Simulation summary

crystal  system  theory  remark  stable charge across the gap of amorphous InGaZnO4 [e]
interstitial hydrogen near the interface between amorphous SiO$_{2}$ and amorphous InGaZnO$_{4}$ in model 2  5.1 Å from interface 2 in a-InGaZnO$_{4}$, bonded to 1 O for q = +1 and to 1 Ga for q = -1  TASK  one site in one model; shallow levels aren't counted  1